| formula | case | method | remark | adsorption energy of the intact molecule, negative when bound [eV] |
|---|---|---|---|---|
| amorphous HfO2 with 6.7 OH per nm² | (cyclopentadienyl)tris(dimethylamido)hafnium adsorbed on a full inhibitor layer of HCOOH (bound by HCOOH + OH* → CHO2* + H2O; 6.7 per nm²), less one molecule per cell,, 1.19 nm² cell | r²SCAN+rVV10 | not checked against measurements; one patch of a glass that a learned potential made | -1.05 |
| amorphous Si2N2O (1.7 NH2/nm², 3.4 OH/nm², 3.4 NH/nm²) | MoOCl4 adsorbed, surface cell area 1.18 nm² | r²SCAN+rVV10 | not checked against measurements; one patch of a glass that a learned potential made; the slab has a lower form | -1.14 |
| W (110), bare | MoO2Cl2 adsorbed on a full inhibitor layer of acetylacetone (enol) (bound by Hacac → C5H7O2* + ½ H2; 2.7 per nm²), less one molecule per cell,, surface cell area 1.48 nm² | r²SCAN+rVV10 | not checked against measurements | -5.54 |
| Ru (0001), bare | (cyclopentadienyl)tris(dimethylamido)hafnium adsorbed on a full inhibitor layer of bis(dimethylamino)dimethylsilane (bound by SiMe2(NMe2)2 → SiC6H17N2* + ½ H2; 1.9 per nm²), less one molecule per cell,, surface cell area 1.57 nm² | optB88-vdW//r²SCAN+rVV10 | not checked against measurements | -1.55 |
| amorphous SiO2 with 4.1 OH per nm² | tricarbonyl(1,3-cyclohexadiene)ruthenium adsorbed on a full inhibitor layer of butylphosphonic acid (bound by BuPO3H2 + OH* → PC4H10O3* + H2O; 3.4 per nm²), less one molecule per cell,, 1.45 nm² cell | HSE06-D3(BJ)//r²SCAN+rVV10 | not checked against measurements; one patch of a glass that a learned potential made; the slab has a lower form | -0.86 |
| a-Si3N4 with 4.3 NH2/nm² and 4.3 NH/nm² | RuO4 adsorbed on a full inhibitor layer of hexafluoroacetylacetone (enol) (bound by Hhfac + NH2* → C5HO2F6* + NH3; 1.7 per nm²), less one molecule per cell,, surface cell area 1.16 nm² | HSE06-D3(BJ)//r²SCAN+rVV10 | not checked against measurements; one patch of a glass that a learned potential made; the slab has a lower form | -0.65 |
| amorphous Al2O3 surface bearing 7.2 OH groups per nm² | tetrakis(dimethylamido)hafnium adsorbed on a full inhibitor layer of acetic acid (bound by AcOH + OH* → C2H3O2* + H2O; 5.4 per nm²), surface cell area 1.11 nm² | r²SCAN+rVV10 | not checked against measurements; one patch of a glass that a learned potential made; the reference layer relaxed to a lower form; the slab has a lower form | -1.01 |
| clean TiN (100) facet | MoO2Cl2 adsorbed on a full inhibitor layer of ethanol (bound by EtOH → C2H5O* + ½ H2; 6.7 per nm²), less one molecule per cell,, surface cell area 1.78 nm² | optB88-vdW//r²SCAN+rVV10 | not checked against measurements | -3.64 |
| (3 NH2 + 1 NH3) per 4 top Al atoms on AlN(0001) | 3-hexyne adsorbed, surface cell area 1.00 nm² | ωB97M-V//r²SCAN+rVV10 | not checked against measurements; the polar slab has an unscreened field | -0.60 |
| amorphous TiO2 surface bearing 4.1 OH groups per nm² | H2 adsorbed on a full inhibitor layer of trimethoxy(propyl)silane (bound by Si(nPr)(OMe)3 + H* → SiC5H13O2* + CH4O; 2.0 per nm²), surface cell area 1.46 nm² | ωB97M-V//r²SCAN+rVV10 | r2SCAN+rVV10 missed its lab check on layers' densities and losses; one patch of a glass that a learned potential made | -0.14 |
| Cu (111), bare | methoxo(methyl)bis(methylcyclopentadienyl)hafnium adsorbed on a full inhibitor layer of acetic acid (bound by AcOH → C2H3O2* + ½ H2; 6.7 per nm²), surface cell area 1.48 nm² | optB88-vdW//r²SCAN+rVV10 | not checked against measurements | -0.80 |
| amorphous Ta2O5 with 4.7 OH per nm² | H2O adsorbed on a full inhibitor layer of (dimethylamino)trimethylsilane (bound by SiMe3(NMe2) + H* → SiC3H9* + C2H7N; 3.9 per nm²), 1.27 nm² cell | HSE06-D3(BJ)//r²SCAN+rVV10 | r2SCAN+rVV10 missed its lab check on layers' densities and losses; one patch of a glass that a learned potential made; the slab has a lower form | -0.66 |